Simulation summary

Calculations on InAt [Fm-3m] with DFT-HSE06 yield an a-axis length of 7.118 Å, a D_calc of 5.981 g/cm^3 and a mean nearest-neighbour (NN) spacing of 3.559 Å.